Computed values

Task: estimate the HSEsol result for Mo2W2Cr9 (space group R3m).
Answer: atomic volume 12.4 Å^3/atom

Q: What does WC give for Nb8Ru (101) (space group I4/mmm) (t_film = 9.2 Å)?
A: The density of states within about 0.2 eV of the Fermi energy is 1.031 states/eV per atom.

Q: What does optB88-vdW give for Hf3Zr6N (110) (space group Cmc21) (t_film = 8.3 Å)?
A: The vacuum work function is 3.92 eV.

Q: What does DFT-HSE06 give for Cd substituting for Sc in MgScNO (space group P4/mmm) (1 in 8)?
A: The calculated width of the largest electronic gap close to EF is 2.141 eV and the calculated E_LUMO − E_HOMO is 0.000 eV.

Q: What does DFT-PBEsol give for BaCa4Zn (110) (space group P4/mmm) (t_film = 5.4 Å) (remark: doubtful)?
A: The density of states within about 0.2 eV of the Fermi energy is 1.241 states/eV per atom.

Task: estimate the optB86b-vdW result for Ca2MgWN4 (010) (space group Pmn21) (t_film = 12.8 Å) (remark: doubtful: it includes the strain energy of another functional's geometry).
Answer: E_surf 1.07 J m⁻²

Task: estimate the DFT-r2SCAN result for SrCuMnSe3 (010) (space group P21/m) (t_film = 7.8 Å).
Answer: net magnetization 0.67 Bohr magnetons per atom

Q: What does DFT-PBEsol give for changchengite (IrBiS)?
A: The atomic volume is 19.3 Å^3/atom.